| compound | symmetry | case | theory | remark | apparent carrier conc. n_Hall at 295 K (from magnitude of avg. R_H) [×10²² cm⁻³] | Hall mobility μ_H at 295 K per nanometer of mean free path [cm2/V·s] |
|---|---|---|---|---|---|---|
| LaPtIn | P-62m | r2SCAN structure | HSE06 + Boltzmann transport with a constant mean free path | the same calculation in r2SCAN missed its lab check | 2.41 | 1.41 |
| Pt5SiSb | P4/mmm | r2SCAN structure | LAK + Boltzmann transport with a constant mean free path | the same calculation in r2SCAN missed its lab check | 2.60 | 1.48 |